DFT results

DFT (r2SCAN) run on InHf2C MAX phase, neutral C self-interstitial (C(i)), 32-atom cell finished: largest atomic shift in the host crystal = 0.207 angstrom
DFT (r2SCAN) run on NbVF6 (Fm-3m), neutral F interstitial, 32-atom cell (remark: not the ground state) finished: largest atomic shift in the host crystal = 0.105 angstrom
DFT (r2SCAN) run on Pt7HfCa2P3 (I-4m2), neutral Ca-on-Pt antisite (Ca(Pt)) (site 3 of 4), 26-atom cell finished: largest atomic shift in the host crystal = 0.209 angstrom
DFT (r2SCAN) run on RhRu2 (P-3m1), neutral C in an interstitial position (C(i)), 54-atom cell finished: largest atomic shift in the host crystal = 0.082 angstrom
hybrid DFT (HSE06) run on RuLi4H6 (R-3c), neutral O in an interstitial position (O(i)), 44-atom cell finished: largest atomic shift in the host crystal = 1.158 angstrom
DFT (r2SCAN) run on AlGa8Pd6 (R-3), neutral Ga self-interstitial (Ga(i)), 30-atom cell finished: largest atomic shift in the host crystal = 0.331 angstrom
DFT (r2SCAN) run on Sn3Pb5SSe7 (Pm), neutral Sn self-interstitial (Sn(i)), 32-atom cell finished: largest atomic shift in the host crystal = 2.191 angstrom
DFT (r2SCAN) run on AgIrBa2C (P4/mmm), neutral Ba monovacancy (V(Ba)), 30-atom cell finished: largest atomic shift in the host crystal = 0.980 angstrom